First-principles data

At the r2SCAN meta-GGA level, sodium gallium phosphide (NaGaP) (C2/m, monoclinic) shows an average electron effective mass of 0.20 m0. Measurements on SiC (phase not stated) find an electron mass of 0.6 m_e. At the DFT (PBEsol) level, 10H-silicon carbide (P3m1, trigonal) shows an average electron effective mass of 0.48 m0. According to SCAN+rVV10, YNaPb2S4 (P2/m) (remark: doubtful) has an average electron effective mass of 0.69 m0. According to DFT (PBEsol), CdGeTeO6 (P312) has an average electron effective mass of 0.25 m0. According to r²SCAN+D3(BJ), Ga₂InB₃N₆ (P6̄2m, hexagonal) has an average electron effective mass of 0.40 m0. According to DFT-LDA, AuP₃O₈ (C2/m, monoclinic) has an average electron effective mass of 0.65 m0. At the SCAN level, lanthanum scandium sulfide (LaSc₃S₆) (Imm2, orthorhombic) shows an average electron effective mass of 0.71 m0. At the DFT (PBEsol) level, NaMgSbCl₆ (P312, trigonal) shows an average electron effective mass of 1.00 m0.